Simulation summary

Formula & Symmetry & Case & Method & Remark & Result \\
\hline
dissociation of adsorbed CH$_{3}$OH to adsorbed CH$_{2}$OH and H on Rh(111) with 1.3 preadsorbed acetylacetonate ligands per nm² & - & 1.57 nm² cell, acac: acetylacetonate & harmonic transition-state theory on r²SCAN+rVV10//rev-vdW-DF2 & the same calculation in rev-vdW-DF2 missed its lab check on clean surfaces' barriers; the slab's lower magnetic state isn't used & log10 of the forward rate coefficient in s⁻¹ at 200 °C 7.4; log10 of the forward rate coefficient in s⁻¹ at 300 °C 8.2; log10 of the forward rate coefficient in s⁻¹ at 400 °C 8.9; log10 of the reverse reaction rate per site in s⁻¹ at unit coverages and 300 °C 7.2 \\
Si2N2O & - & recoiling N atom, sinoite structure, axes c < b < a, bonded to 3 Si, 200-atom cell at 0 K, kicked about 3° off the line of one of its bonds, away from that neighbour, 60° from pointing at a bonded neighbour, 14° from the c axis, on a line that passes 1.1 Å from the N atom 2.5 Å ahead, one trajectory after a recoil of 15.7 eV & r²SCAN molecular dynamics & - & instantaneous KE of the primary recoil (t = 26.46 fs) 1.60 eV; instantaneous KE of the primary recoil (t = 41.08 fs) 0.40 eV; instantaneous KE of the primary recoil (t = 60.53 fs) 0.59 eV; instantaneous KE of the primary recoil (t = 88.12 fs) 0.06 eV; instantaneous KE of the primary recoil (t = 130.22 fs) 0.10 eV; instantaneous KE of the primary recoil (t = 196.89 fs) 0.07 eV \\
4H-SiC & - & carbon-on-silicon antisite defect complexed with a chlorine dopant on a carbon site, 4H polytype, charge 0, spin 1/2, on the hexagonal site of C and the quasi-cubic site of Si, about Cs symmetry, nucleus: Si with 4 C at 1.88 to 1.91 Å and 1 Si at 2.65 Å, 2.65 Å from the atom with the most spin, mean of 2 alike & PBEsol on HSE06 geometries & the isotropic part lacks core polarization & isotropic HFCC of ²⁹Si -24.1 MHz; anisotropic ²⁹Si hyperfine constant b (A∥ = a + 2b) -1.43 MHz \\
planar-constrained hexagonal h-Zn$_{0.67}$Mg$_{0.33}$O with 16.7% of the cations replaced by Ca & - & 0 GPa, Zn$_{24}$Mg$_{16}$Ca$_{8}$O$_{48}$ quasirandom supercell, single configuration & r²SCAN+rVV10 & - & ECN of Zn 4.6; average bond length l$_{av}$ of Zn 2.049 Å; ECN of Mg 4.7; average bond length l$_{av}$ of Mg 2.045 Å; ECN of Ca 4.9; average bond length l$_{av}$ of Ca 2.230 Å \\
amorphous oxide of In and Zn in the atomic ratio 1:2 & - & H atom (of a hydroxyl; nearest O at 1.005 and 1.61 Å; its O has In at 2.15 Å (which has 6 O), In at 2.16 Å (5 O)) at interstitial H (charge +1; as a hydroxyl; nearest metals Zn at 2.2 Å, In at 2.5 Å, In at 2.7 Å, Zn at 2.8 Å and Zn at 2.9 Å) & HSE06 on r²SCAN geometries & such values missed their lab check, which had only other elements; a learned potential made the glass & ²H quadrupole coupling constant C_Q 0.178 MHz; quadrupolar asymmetry parameter η$_{Q}$ 0.15 \\
uncovered RuO$_{2}$(110) surface & - & reaction ZnEt2 → ZnEt* + Et* (dissociative adsorption), slab model with a 1.18 nm² lateral cell & r²SCAN+rVV10 & r2SCAN+rVV10's magnetism here may be an artefact & TS bond length of the Zn–C bond that is cleaved 2.16 Å; lower bound on ν$_{imag}$ at the transition state 34 cm^-1 \\
one Se atom on suspended single-layer 1H-MoS$_{2}$ with one upper-face S replaced by O & - & - & HSE06-D3(BJ) on r²SCAN+rVV10 geometries & barely checked against measurements & E$_{b}$ (most stable site, vs. free atom, positive when bound) 1.58 eV; energy relative to an adatom on the pristine sheet, at its deepest site 0.03 eV \\
reaction of HF$_{2}$⁻ with SiF$_{3}$-CF$_{3}$ in water that breaks the Si-C bond (cluster model of an as-made or post-plasma low-k film) & - & with 3 extra explicit water molecules and 1 M etchant, via an associative route other than the lowest route identified & ωB97M-V/C-PCM//B3LYP-D4 & this method missed its lab check; rough, as a constrained structure stands in for a saddle & Gibbs free energy barrier at 25 °C (largest rise from the reactants or any preceding minimum) 116.7 kJ/mol \\
amorphous mixed oxide of indium, gallium and zinc in the atomic proportions 3:1:1 & - & Ga atom (neighbours O at 1.86, 1.88, 1.95, 1.97 and 2.12 Å; nearest metal In at 2.97 Å; 2.2 Å from the defect) at an O vacancy (charge +2; the missing O was bonded to 1 In and 2 Ga; nearest metals Ga at 2.1 Å, Ga at 2.2 Å, In at 2.8 Å, In at 3.4 Å and In at 3.5 Å) & HSE06 on r²SCAN geometries & such values missed their lab check; a learned potential made the glass & NQCC C_Q for Ga-71 21.2 MHz; quadrupolar asymmetry parameter η$_{Q}$ 0.52 \\
anatase TiO$_{2}$ & I4$_{1}$/amd & cobalt dopant on a titanium site, charge -2, spin 3/2, about C2 symmetry, nucleus: Ti with 6 O at 1.83 to 2.00 Å, 3.76 Å from the atom with the most spin, mean of 2 alike & r²SCAN on HSE06 geometries & - & net unpaired spin inside the atomic Voronoi polyhedron 0.016 electrons \\
the reaction Si2Cl6* → SiCl2SiCl3* + Cl* on Si-terminated PtSi(011) (axes b < a < c) precovered with 5.1 F per nm² & - & 1.58 nm² cell & harmonic transition-state theory on optB88-vdW//rev-vdW-DF2 & the same calculation in rev-vdW-DF2 missed its lab check on clean surfaces' barriers; the layer rearranges into a higher form than its reference, and a lower one may exist; may be too fast, as any rise to the separated fragments isn't counted & log10 of the forward rate coefficient in s⁻¹ at 200 °C -16.5; log10 of the forward rate coefficient in s⁻¹ at 300 °C -11.5; log10 of the forward rate coefficient in s⁻¹ at 400 °C -8.0; log10(s$_{r}$) at 300 °C, with s$_{r}$ the reactive sticking coefficient without blocking by the layer -23.6 \\
clean (0001)-oriented α-Al$_{2}$O$_{3}$ surface & - & Cl atom (bonded to Al of the surface) of the adsorbed product of the step SiCl3* → SiCl2* + Cl* (earlier: Si2Cl6 dissociates at its bond to SiCl3; SiCl3 = trichlorosilyl), adsorbate coverage of 0.73 per nm² & PBEsol ΔSCF on r²SCAN+rVV10 geometries & its lab check passed, but had no case like this; the product may have lower forms & Cl 2p3/2 binding energy (referenced to the vacuum level of the adsorbate-free surface, calibrated to one measured line) 203.70 eV \\
H$_{2}$* → 2 H* on Si-terminated Mo$_{3}$Si(110) with 8.9 Si atoms per nm² preadsorbed & - & slab area 1.35 × 10⁻¹⁴ cm² per cell & harmonic transition-state theory on RPBE//rev-vdW-DF2 & DFT didn't follow the whole path & log10 of the forward rate coefficient in s⁻¹ at 200 °C 5.9; log10 of the forward rate coefficient in s⁻¹ at 300 °C 6.8; log10 of the forward rate coefficient in s⁻¹ at 400 °C 7.5; log10 of the reverse reaction rate per site in s⁻¹ at unit coverages and 300 °C 3.9; base-10 logarithm of the reactive sticking coefficient at 300 °C -5.6 \\
wurtzite GaN & - & arsenic dopant on a nitrogen site complexed with a boron dopant on a gallium site, net magnetization 1 μB (q = +1), 0 μB (q = 0) & HISS & this method missed its lab check & (0/+) CTL above the VBM 0.90 eV; (0/+) CTL below the CBM 3.16 eV \\
monoclinic HfO$_{2}$ & - & tungsten interstitial, net magnetization 1 μB (q = +5), 0 μB (q = +4) & HISS & the spin is unsure; an unsure charge correction; this method missed its lab check & (4+/5+) CTL above the VBM 2.35 eV; (4+/5+) CTL below the CBM 4.23 eV \\
C at a subsurface interstitial site of Al-terminated NiAl(100) & - & 1.5 C nm⁻², minimum-energy subsurface site no deeper than 2.15 Å & r²SCAN+rVV10 on rescaled rev-vdW-DF2 geometries & the same calculation in rev-vdW-DF2 missed its lab check on pure metals; the clean slab may be magnetic; a host atom moved far off its site; metastable, as a structure with a displaced host atom lies lower & E$_{abs}$(C) relative to gas-phase CH$_{4}$ minus 2 H$_{2}$ (negative = energetically favorable) 3.62 eV \\
aqueous [MoO3(C7H4O3)(H2O)]²⁻ & - & octahedral, singlet, ligand bound by 1 carboxyl O and 1 phenolic O; ligand, in any protonation state: salicylate & ωB97M-V/SMD//B3LYP-D4 with 12 explicit outer waters & - & Σq_IAO(outer H2O) -0.38 e \\
a single Cu adatom at an A step (with a square microfacet) of Pd(111) & - & - & transition-state theory on RPBE with PBEsol's prefactor & the same calculation in r2SCAN+rVV10 missed its lab check on barriers; the slab's magnetism may be an artefact & step-edge diffusion hop rate per path along the lower side of the step at 25 °C 740000 s⁻¹; step-edge diffusion hop rate per path along the lower side of the step at 100 °C 1.7e+07 s⁻¹; step-edge diffusion hop rate per path along the lower side of the step at 250 °C 6.1e+08 s⁻¹; step-edge diffusion hop rate per path along the lower side of the step at 400 °C 4.5e+09 s⁻¹ \\
amorphous mixed oxide of indium, gallium and zinc in the atomic proportions 1:1:4 & - & O atom (bonded to 1 Ga and 3 Zn at 1.87 to 2.07 Å), defect-free, melt-quenched sample 6 & LAK on r²SCAN geometries & such values missed their lab check; a learned potential made the glass & nuclear quadrupole coupling constant C_Q of ¹⁷O -2.53 MHz \\
beta-Si3N4 & P63/m & C on N's site next to a vacancy of N, on the N site with 3 Si neighbours at a mean 1.74 Å and the N site with 3 Si neighbours at a mean 1.74 Å, net spin 1 μB at charge -1 and 0 μB at charge -2, in a metastable form at charge -1 & HISS & the pair isn't bound at some charges & mass-weighted atomic displacement between the relaxed -1 and -2 charge states 2.05 amu^½ Å; maximum atomic displacement between charge states -1 and -2 0.26 Å \\
intermediate 2 of the aqueous SiF$_{3}$-NHCH$_{3}$ + H$_{3}$PO$_{4}$ reaction (Si-N bond breaking, cluster model of SiCN) & - & 3 further explicit waters, etchant at 1 mol/L, associative path; at this point: adduct & ωB97M-V/SMD//B3LYP-D4 & - & Wiberg index of the scissile Si–N bond to the leaving group 0.47; net atomic charge of the silicon centre from intrinsic atomic orbitals 2.02 e; partial charge on the leaving nitrogen from intrinsic atomic orbital analysis -0.64 e; WBI of the newly formed Si–O bond 0.65 \\
amorphous oxide of In and Zn in the atomic ratio 5:1 & - & In atom (bonded to 5 O; 3.51 Å from the defect) at interstitial H (charge +1; as a hydroxyl; nearest metals Zn at 2.5 Å, In at 2.6 Å, In at 2.6 Å, In at 3.0 Å and Zn at 3.2 Å) & r2SCAN & not checked against measurements; a learned potential made the glass; without the cell's charged background, about 0.2 eV higher per unit of positive charge; with the core hole its sign may differ & initial-state contribution to the In 1s binding energy shift from the average over In atoms in the defect-free film -0.07 eV; initial-state chemical shift of the In 1s XPS binding energy from the same atom's defect-free value 0.03 eV \\
Si(100)-(2×1), with one H on each dimer atom & - & band of the O-C stretch of CH3 bonded to O (mixed with the C-C stretch of CH2 bonded to C and Si; 3 modes per cell) at the reacting site after the step Si-H* + Si(nPr)(OMe)3 → Si-Si(nPr)(OMe)2* + MeOH, 1.2 nm² cell & r²SCAN+rVV10 & the product may have lower forms & intensity-weighted ⟨ν̃_harm⟩ 1087 cm^-1; harmonic frequency with H replaced by D 1039 cm^-1 \\
OH-terminated a-SiO$_{2}$, 4.1 OH/nm² & - & etch step (*O)2Si(OH)2 + HF(g) + H2O(g) → (*O)SiF(OH)2 + *OH + H2O(g) (HF breaking the Si-O back bond, with H2O as the proton's relay), site with one Si atom initially bonded to four O atoms (1.60, 1.63, 1.64, 1.64 Å), 1.45 nm² surface cell & HSE06-D3(BJ)//r²SCAN+rVV10 & not checked against measurements; one patch of a glass that a learned potential made; one site of one small amorphous model; the surface is metastable, as it has a lower form & ΔE$_{co}$-ads of the two molecules prior to reaction (negative means binding) -1.35 eV; ΔE (separated reactants → separated products) -0.46 eV; best-site net reaction energy including product desorption, relative to the separated reactants -0.73 eV; energy of the adsorbed products relative to the separated reactants, before desorption -1.08 eV \\
MoP & P$\bar{6}$m2 & calcium dopant on a molybdenum site & RPBE on r²SCAN geometries & not checked against measurements & heat of solution of calcium (references: bulk Ca and bulk Mo) 1.69 eV \\
interstitial H near the Al$_{2}$O$_{3}$/In-terminated InP(001) interface & - & 4.4 Å into the amorphous Al2O3 from interface 1, the upper cation-terminated (001) face of InP against Al2O3, bonded to 1 O at charge +1, bonded to 2 Al at charge -1 & r2SCAN & one site in one model; a metastable level in HSE06; the same calculation in HSE06 missed its lab check & 0/-1 trap level above the InP valence band edge 0.34 eV \\
bilayer of a-HfO$_{2}$ on top of a-InGaZnO$_{4}$ & - & O atom (bonded to 1 Ga at 1.82 Å, 1 Hf at 2.01 Å and 1 In at 2.19 Å; 2.2 Å from the defect's centre; 0.9 Å into the amorphous InGaZnO4 from the interface) at an O vacancy (charge 0; 0.9 Å into the amorphous InGaZnO4 from the interface) in a stack & PBEsol ΔSCF on HSE06 geometries & atoms' shifts narrowly missed their lab check; one small model of the interface & ΔE$_{B}$(O 1s) referenced to the average line position inside the a-InGaZnO$_{4}$ layer without the defect -0.39 eV; ΔE$_{init}$(O 1s) relative to the mean binding energy inside defect-free a-InGaZnO$_{4}$ -0.46 eV; total minus initial-state O 1s BE shift, both measured from the mean line inside the amorphous InGaZnO$_{4}$ with the defect absent 0.07 eV \\
third saddle point along the aqueous acidic hydrolysis path of the Si-N bond of SiF$_{3}$-N(CH$_{3}$)SiH$_{3}$ (cluster model for SiCN) with H$_{3}$O⁺ & - & 3 further explicit waters, etchant at 1 mol/L, associative path; at this point: H transfer & ωB97M-V/SMD//B3LYP-D4 & - & Wiberg index of the scissile Si–N bond to the leaving group 0.47; net atomic charge of the silicon centre from intrinsic atomic orbitals 2.02 e; partial charge on the leaving nitrogen from intrinsic atomic orbital analysis -0.78 e \\
ZB BeO containing 50% zinc (cation basis) & - & 0 GPa, Be$_{24}$Zn$_{24}$O$_{48}$ quasirandom supercell, single configuration & LDA & not checked against measurements & total energy difference with respect to the wurtzite phase 3.3 meV per formula unit \\
wet-etch step in which aqueous NH$_{2}$O⁻ breaks the Si-H bond of the silicon model cluster Si(SiH$_{3}$)$_{2}$(OH)-H & - & explicit solvation by 3 further H2O, 1 mol dm⁻³ etchant, by an associative mechanism & ωB97M-V/C-PCM//B3LYP-D4 & this method missed its lab check & Gibbs free energy of association of the separated reactants into the reactant complex at 25 °C -28.5 kJ/mol; ΔG at 25 °C from the separated reactants to the first transition state (Si–O bond formation with hydrogen transfer) 5.8 kJ/mol; ΔG$_{IM}$ relative to the sum of the isolated reactants (adduct intermediate, T = 25 °C) -13.5 kJ/mol; G$_{rel}$ of TS2 (Si-H scission, 2 H transfers, T = 25 °C, isolated reactants as zero) 26.1 kJ/mol; Gibbs energy ΔG of the post-reactive complex relative to the reactants at infinite separation (25 °C) -93.8 kJ/mol \\
O vacancy near the HfSiO$_{4}$-on-Si(001) interface after H addition to the defect & - & 0.4 Å into amorphous HfSiO$_{4}$ from interface 1, the upper Si(001) face against HfSiO$_{4}$ & r2SCAN & one site in one model; not checked against measurements & passivation reaction energy ΔE$_{r}$ (products minus reactants, H$_{2}$ molecules as the atom reservoir, E$_{F}$ at mid-gap of Si) -0.25 eV \\
gas-phase ligand-exchange reaction Ru(CH$_{3}$)Cl$_{3}$ + Al(CH$_{3}$)$_{3}$ → Ru(CH$_{3}$)$_{2}$Cl$_{2}$ + Al(CH$_{3}$)$_{2}$Cl & - & - & collision theory for hard spheres 5 Å across & not checked against measurements; no saddle was found, and the real rate may be far lower; needs a change of spin, so may be far slower & log10 of the upper limit to the high-pressure rate constant (cm³ molecule⁻¹ s⁻¹) for the singlet pathway at 100 °C -9.5; log10 of the upper limit to the high-pressure rate constant (cm³ molecule⁻¹ s⁻¹) for the singlet pathway at 200 °C -9.5; log10 of the upper limit to the high-pressure rate constant (cm³ molecule⁻¹ s⁻¹) for the singlet pathway at 300 °C -9.4; log10 of the upper limit to the high-pressure rate constant (cm³ molecule⁻¹ s⁻¹) for the singlet pathway at 400 °C -9.4 \\